DFT results

Formula, Space group, System, Theory, Remark, Result
MgZn6O7, #146, "neutral zinc-site vacancy (VZn) (site 1 of 2), 28 atoms per supercell", vdW-DF2, "doubtful: the moment doesn't fit the electron count, so bands are partly filled on this k-mesh", total spin magnetic moment of the cell 1.867 Bohr magnetons; maximum site-projected spin moment 0.219 Bohr magnetons
filled beta-Mn-type Mo3Ni2N, -, "neutral nitrogen-site vacancy (VN), 24 atoms per supercell", PBEsol, -, density of states within about 0.4 eV of the Fermi energy 0.771 states/eV per atom
Zr4NiP, #124, "substitutional platinum impurity at the nickel site (PtNi), doped with 25% platinum", LDA, -, density of states within about 0.4 eV of the Fermi energy 0.934 states/eV per atom
Co2Cu2Al (101), #139, 8.2 Å thick layer, PET-OMat-S (machine-learned potential), -, surface energy 1.86 J/m2